PBEsol+DMFT predicts that MgSc2Rh (P4/mmm) has a maximum dynamically screened moment of a d shell in the paramagnetic state of 0.065 μ_B, a largest instantaneous d-shell magnetic moment of 1.194 μ_B and a QP mass enhancement of 1.036.
rMS-RPBEl gives Sc4AgCu2Zn (R-3m) an average DOS within approximately ±0.2 eV of the Fermi level of 0.680 states/eV per atom.
CHGNet 0.3.0 (machine-learned potential) gives Ti3MoRu3Co (P4mm) (+3% biaxial strain in the (100) plane) an E_strain of 8.518 meV/atom and a half-trace of the in-plane stress tensor (compression negative) of 3.210 GPa.
PBEsol predicts that In3Al2N2As3 (R3m) (biaxial ε∥ = -1.2%, (0001) plane) has an average DOS within approximately ±0.2 eV of the Fermi level of 0.073 states/eV per atom, an E_strain of 2.915 meV/atom and a half-trace of the in-plane stress tensor (compression negative) of -1.915 GPa.
PET-OMat-S (machine-learned potential) predicts that YZr4O10 (I4/m) (+4.5% shear strain between [110] and [001]) has an E_strain of 0.453 meV/atom and a shear stress σs of 1.607 GPa.
rev-vdW-DF2 predicts that BeSe (P-3m1) has a cell parameter a of 3.649 Å, a cell parameter along the c axis of 6.378 Å, a calculated density of 3.973 g/cm³ and an average nearest-neighbor distance ⟨dNN⟩ of 2.235 Å. In experiments on BeSe (sphalerite, F-43m), the density is 4.315 g/cm³.
rVV10 predicts that C9H6FeO8 (P-1) (at a pressure of 1 GPa) has a minimum optical phonon frequency ω_min at the Γ point (imaginary modes negative) of 39.51 cm^-1.
SCAN gives In2ScAlO6 (C2/m) a calculated bandgap energy of 2.17 eV.